DFT results

amorphous InGaZnO4, O atom (bonded to 3 In and 1 Ga; 2.25 Å from the defect) at an O vacancy holding two H (charge +2; as one H on metal and a hydroxyl; the missing O was bonded to 2 Ga and 1 Zn; nearest metals Ga at 2.0 Å, Zn at 2.1 Å, Ga at 2.5 Å, Ga at 3.1 Å and In at 3.4 Å) | DFT (r2SCAN) (remark: such values missed their lab check; a learned potential made the glass) | NQCC C_Q for ¹⁷O 1.23 MHz | η (EFG) 0.55
non-crystalline In–Ga–Zn oxide with [In]:[Ga]:[Zn] = 2:3:1, O atom (bonded to 1 In and 2 Ga at 1.84 to 2.18 Å) (the lower in coupling of 2 such), defect-free, melt-quenched sample 2 | DFT (r2SCAN) (remark: such values missed their lab check; a learned potential made the glass) | NQCC C_Q for ¹⁷O 5.11 MHz | η (EFG) 0.72
amorphous In-Ga mixed oxide with a molar In-to-Ga ratio of 1:1, O atom (bonded to 2 In and 1 Ga; 2.37 Å from the defect) at an O vacancy holding one H (charge +1; as H on metal; the missing O was bonded to 4 In; nearest metals In at 2.2 Å, In at 2.3 Å, In at 2.4 Å, In at 2.5 Å and In at 3.7 Å) | HSE06 on r²SCAN geometries (remark: such values missed their lab check; a learned potential made the glass) | NQCC C_Q for ¹⁷O 5.22 MHz
amorphous In-Zn mixed oxide with a molar In-to-Zn ratio of 5:1, O atom (bonded to 3 In; 3.55 Å from the defect) at interstitial H (charge +1; as a hydroxyl; nearest metals In at 2.4 Å, Zn at 2.5 Å, In at 2.6 Å, Zn at 2.9 Å and In at 3.2 Å) | HSE06 on r²SCAN geometries (remark: such values missed their lab check; a learned potential made the glass) | NQCC C_Q for ¹⁷O 6.11 MHz
amorphous In-Ga mixed oxide with a molar In-to-Ga ratio of 1:2, O atom (neighbours Ga at 1.91 Å (which has 5 O), Ga at 1.93 Å (4 O), In at 2.21 Å (6 O), In at 2.35 Å (5 O); 2.06 Å from the defect) at an O vacancy (charge +2; the missing O was bonded to 1 In and 2 Ga; nearest metals In at 1.9 Å, Ga at 2.0 Å, Ga at 2.1 Å, In at 3.3 Å and In at 3.4 Å) | LAK on r²SCAN geometries (remark: such values missed their lab check; a learned potential made the glass; includes a lasting rearrangement of the glass) | NQCC C_Q for ¹⁷O -2.98 MHz | η (EFG) 0.73
non-crystalline In–Ga–Zn oxide with [In]:[Ga]:[Zn] = 2:2:1, O atom (bonded to 1 In and 2 Ga at 1.84 to 2.22 Å), defect-free, melt-quenched sample 8 | LAK on r²SCAN geometries (remark: such values missed their lab check; a learned potential made the glass) | NQCC C_Q for ¹⁷O 4.98 MHz
non-crystalline In–Ga–Zn oxide with [In]:[Ga]:[Zn] = 10:1:1, O atom (bonded to 3 In and 1 Zn; 3.64 Å from the defect) at interstitial H (charge -1; as a hydroxyl; nearest metals In at 2.6 Å, Ga at 2.7 Å, In at 2.7 Å, In at 3.1 Å and Zn at 3.2 Å) | DFT (r2SCAN) (remark: such values missed their lab check; a learned potential made the glass; metals trap two of the electrons, and in HSE06 such forms are almost never as stable as charge +1; includes a lasting rearrangement of the glass; the sign means little, as η is near 1) | NQCC C_Q for ¹⁷O -2.09 MHz | η (EFG) 0.97
non-crystalline In–Ga–Zn oxide with [In]:[Ga]:[Zn] = 2:1:1, O atom (bonded to 2 In and 1 Ga; 3.66 Å from the defect) at interstitial H (charge -1; as H on metal; nearest metals In at 1.9 Å, In at 2.0 Å, Ga at 3.2 Å, Ga at 3.3 Å and In at 3.3 Å) | LAK on r²SCAN geometries (remark: such values missed their lab check; a learned potential made the glass; usually not the lowest form at this charge) | NQCC C_Q for ¹⁷O 4.22 MHz